With r²SCAN, we obtain for an Sc atom inserted into amorphous SiO₂ (defect charge +1, ensemble average over cells) (remark: this method missed its lab check; a learned potential made the glass; an electronic state is unsure; a lower path may be missing) an E_m (10 Å, from lowest-energy site) of 3.00 eV.
Calculations on an O atom (bonded to 4 In at 2.08 to 2.23 Å) in amorphous multicomponent oxide with In, Ga and Zn cations in a mole ratio of 3:1:2 (pristine, quenched model 2) with LAK on r²SCAN geometries (remark: such values missed their lab check; a learned potential made the glass) yield a ¹⁷O C_Q of 1.14 MHz.